Calculated properties

Crystal	Space group	Theory	Volume [Å^3/atom]
Ni3CuN	Pm-3m	r2SCAN meta-GGA	10.1
Ca-Y-Ag compound Ca5YAg6	No. 65	r2SCAN meta-GGA	24.7
Pd-Au-Al compound Pd5AuAl	No. 123	r2SCAN meta-GGA	15.8
La3Cu2Ga9	Immm	r2SCAN meta-GGA	19.6
K2LiLaBr6	P21/c	r2SCAN+rVV10	31.9
(BCl3)(BI2Cl)	Pm	r2SCAN+rVV10	31.6
Ti4Sn2BN	No. 164	r2SCAN meta-GGA	15.2
BaSr2Y2Cu2PtO10	No. 8	r2SCAN meta-GGA	13.8
Hg3SeS	No. 11	r2SCAN+rVV10	27.6
Sc-Co-Ag compound Sc3CoAg2	No. 65	r2SCAN meta-GGA	18.6
Ba-Ni-Sn compound BaNiSn2	No. 65	r2SCAN meta-GGA	26.4
CdZnS2	Pmc21	r2SCAN meta-GGA	22.3
Fe3B7O14	No. 9	r2SCAN+U	9.1
Ag2Au6Sb (silver gold antimonide)	No. 12	r2SCAN meta-GGA	18.7
Hf-Zn-In compound HfZnIn2	No. 123	r2SCAN meta-GGA	19.7
SrPtGe2 (strontium platinum germanide)	No. 166	r2SCAN meta-GGA	21.8